r2SCAN run on AlAu4 [No. 87], neutral missing Al atom, 25-atom cell, Au-rich (remark: doubtful: it includes the strain energy of another functional's geometry) finished: defect formation energy = 0.12 eV
r²SCAN+D3(BJ) run on Ca4OCl6 [P63mc], N substituting for O, 1 in 4 finished: substitution energy = 6.23 eV